Simulation summary

Formula & System & Functional & C 1s CEBE (vs. vacuum, calibrated to one measured line) [eV] & C 1s binding energy shift relative to C bonded to 4 H in gas-phase CH$_4$ [eV] \\
\hline
gaseous hydroxytrimethylsilane (SiMe3(OH)) & C atom (bonded to 3 H and Si; one of 3 alike), in the isolated-molecule limit & RPBE ΔSCF on r2SCAN+rVV10 geometries & 289.86 & -0.98 \\